| Formula | Case | Theory | Remark | Mean length of the bonds involved in the stretch [Å] |
|---|---|---|---|---|
| hydrogen-terminated silicon (100)-(2×1) with one hydrogen atom at each end of every dimer | band of the symmetric C-H stretch of CH3 bonded to C (3 modes per cell) at the reacting site after the step Si-H* + Hf(NEtMe)4 → Si-Hf(NEtMe)3* + HNEtMe, cell covering 1.2 square nanometres | PBEsol | the product may have lower forms | 1.103 |
| SiO2 (amorphous, surface OH: 4.1 nm⁻²) | band of the O-H stretch of hydrogen-bonded OH bonded to Si (the 2nd highest in wavenumber of 3 such; one mode per cell) at the reacting site after the step O-H* + SiMe3(NMe2) → O-SiMe2(NMe2)* + CH4, cell covering 1.5 square nanometres | rev-vdW-DF2 | one small patch, and a learned potential made the glass; the product may have lower forms | 0.996 |
| β-Si3N4(0001) with 6.0 NH2/nm² and 6.0 NH/nm² | band of the antisymmetric N-H stretch of weakly hydrogen-bonded NH2 bonded to Si (9 modes per cell), cell covering 1.5 square nanometres | PBEsol | - | 1.023 |